{"formula": "(10-1)-oriented Ta2O9Te2 surface", "sg": "P21/c", "xc": "r2SCAN", "remark": "perhaps lowered by a distortion", "specific surface energy [J/m²]": 0.95}